Computed values

non-crystalline Ga-Zn oxide of metal composition Ga:Zn = 1:1, hydroxyl's O at interstitial H (charge +1) by r²SCAN ΔSCF (remark: a learned potential made the glass; some sites include a lasting rearrangement of the glass) → dispersion (1 s.d.) of oxygen 1s core-level shifts among 32 sites 0.35 eV
amorphous In-Ga oxide (In:Ga = 2:1), O atom (of those within 4 Å) whose 1s level changes most at an O vacancy (charge +2) by r²SCAN ΔSCF (remark: not checked against measurements; a learned potential made the glass; some sites aren't minima in HSE06; some sites include a lasting rearrangement of the glass) → dispersion (1 s.d.) of oxygen 1s core-level shifts among 35 sites 0.42 eV
amorphous 1:4:1 indium-gallium-zinc oxide, hydroxyl's O at an O vacancy holding two H (charge +2) by HSE06 ΔSCF on r²SCAN geometries (remark: a learned potential made the glass; some sites aren't minima in HSE06; some sites include a lasting rearrangement of the glass) → dispersion (1 s.d.) of oxygen 1s core-level shifts among 9 sites 0.36 eV
amorphous 3:1:2 indium-gallium-zinc oxide, O atom (of those within 4 Å) whose 1s level changes most at an O vacancy holding one H (charge -1; with two electrons trapped on metals) by r²SCAN ΔSCF (remark: not checked against measurements; a learned potential made the glass; most sites may ionize in a larger cell; some sites aren't minima in HSE06; some sites include a lasting rearrangement of the glass; most sites are probably less stable than at charge +1) → dispersion (1 s.d.) of oxygen 1s core-level shifts among 22 sites 0.41 eV
amorphous In-Ga-Zn oxide (In:Ga:Zn = 1:3:6), O atom (of those within 4 Å) whose 1s level changes most at an O vacancy (charge +2) by r²SCAN ΔSCF (remark: not checked against measurements; a learned potential made the glass; some sites aren't minima in HSE06; most sites include a lasting rearrangement of the glass) → dispersion (1 s.d.) of oxygen 1s core-level shifts among 37 sites 0.53 eV